Calculated properties

MgZnGa3AlO8 (R3m, No. 160) | BLYP | hole mass (harmonic mean over directions): 2.563 m_e
Janus SnSSe (P3m1), sheet, 1 layer | PBEsol+D3(BJ) | hole mass (harmonic mean over directions): 0.338 m_e
Cd2HgZn2Te5 (Cm) | DFT-r2SCAN | hole mass (harmonic mean over directions): 0.192 m_e | energy of mixing from Cd3Zn2Te5 and Hg3Zn2Te5 in the Imm2 structure: 0.875 meV/atom
Na4Li2CdBr8 (I4/mmm, No. 139) | DFT-PBEsol (remark: doubtful) | hole mass (harmonic mean over directions): 1.508 m_e
orthorhombic Sb2Se3 | rev-vdW-DF2 | hole mass (harmonic mean over directions): 0.438 m_e
Ca2HfSnO6 (P2_1/c, No. 14) | DFT (LDA) (remark: doubtful) | hole mass (harmonic mean over directions): 1.753 m_e
Sb4S3Te3 (Cm, No. 8) | DFT (LDA) (remark: doubtful: the gap is so narrow that the bands may be inverted) | hole mass (harmonic mean over directions): 0.144 m_e
In3Ga2P5 (Imm2, No. 44) | DFT (LDA) | hole mass (harmonic mean over directions): 0.153 m_e
Sc3InGa2N6 (P2/m, No. 10) | DFT-r2SCAN | hole mass (harmonic mean over directions): 0.601 m_e
LaTaN2F2 (Cmc2_1, No. 36) | DFT-PBE | hole mass (harmonic mean over directions): 1.672 m_e
H4SnN2F2 (C2/m, No. 12) | r2SCAN+D3(BJ) (remark: doubtful) | hole mass (harmonic mean over directions): 0.982 m_e
Bi2Sb2Se3Te3 (Cm), sheet, 2 layers | PBE+D3(BJ) | hole mass (harmonic mean over directions): 0.318 m_e
ScAlO3 (R-3, No. 148) | DFT-PBE | hole mass (harmonic mean over directions): 2.071 m_e | shear modulus (Hill average): 96.38 GPa | Young's modulus (Hill average): 248.7 GPa | elastic constant C11: 350.6 GPa | elastic constant C12: 158.6 GPa [lab value: ScAlO3 (perovskite, Pnma): shear modulus 140 GPa (isotropic aggregate value)]
BN (Fmm2, No. 42), 2D slab, 4 layers | rev-vdW-DF2 | hole mass (harmonic mean over directions): 0.727 m_e
Y2ScAlN4 (Cm, No. 8) | DFT-r2SCAN | hole mass (harmonic mean over directions): 0.693 m_e
AgAuRe2O8 (I-4) | LAK (remark: doubtful) | hole mass (harmonic mean over directions): 2.330 m_e
Al3NP2 (Pm, No. 6) | TPSS (remark: doubtful) | hole mass (harmonic mean over directions): 0.414 m_e
WMoS3Se (Cm, No. 8) | r2SCAN+D3(BJ) | hole mass (harmonic mean over directions): 0.737 m_e
Sr2HfSnO6 (I4/m, No. 87) | DFT-PBEsol (remark: doubtful) | hole mass (harmonic mean over directions): 2.093 m_e
GaAlSbAs (I212121) | DFT-PBE | hole mass (harmonic mean over directions): 0.107 m_e | shear modulus (Hill average): 33.93 GPa | Young's modulus (Hill average): 84.35 GPa | highest zone-centre vibration of the computed cell: 338.2 cm⁻¹ | energy of mixing from GaAlAs2 and GaAlSb2 in the P-4m2 structure: 15.95 meV/atom
ZnGa2S4 (R-3m, No. 166), 2D slab, 1 layer | PBE+D3(BJ) | hole mass (harmonic mean over directions): 0.592 m_e
Pb2HfTiO6 (R3m) | DFT-PBE | hole mass (harmonic mean over directions): 0.702 m_e
GeSeS (I212121) | PW91 (remark: doubtful) | hole mass (harmonic mean over directions): 1.279 m_e
3R-MoSSe (R3m, No. 160), 2D slab, 2 layers | PBE+D3(BJ) | hole mass (harmonic mean over directions): 1.026 m_e
Hf2SnSiO8 (I-4m2, No. 119) | DFT-PBE | hole mass (harmonic mean over directions): 3.195 m_e
SiCO4 (Cc, No. 9) | PBE+D3 (remark: doubtful) | hole mass (harmonic mean over directions): 3.089 m_e
In5Al2GaTe8 (C2, No. 5) | DFT-PBEsol (remark: doubtful: the gap is so narrow that the bands may be inverted) | hole mass (harmonic mean over directions): 0.206 m_e
GaAl3PSb2As (Pm, No. 6) | DFT-PBEsol | hole mass (harmonic mean over directions): 0.223 m_e | shear modulus (Hill average): 34.21 GPa | Young's modulus (Hill average): 87.20 GPa | highest zone-centre vibration of the computed cell: 399.4 cm⁻¹ | energy of mixing from GaAl3PAs3 and GaAl3PSb3 in the Pm structure: 3.246 meV/atom | Poisson's ratio (Hill average): 0.274
HfSnGeSiO8 (C2, No. 5) | DFT-r2SCAN (remark: doubtful) | hole mass (harmonic mean over directions): 5.834 m_e
AgBiOCl2 (Cmcm) | rev-vdW-DF2 (remark: doubtful: differences from other cells or methods may come from unequal k-meshes, smearings or other settings) | hole mass (harmonic mean over directions): 1.802 m_e
Cs6ZnSe4 (P6_3mc, No. 186) | DFT-PBEsol | hole mass (harmonic mean over directions): 1.696 m_e
MgHgZn2S4 (Pm) | DFT-PBEsol | hole mass (harmonic mean over directions): 0.353 m_e | energy of mixing from HgZnS2 and MgZnS2 in the R3m structure: -1.362 meV/atom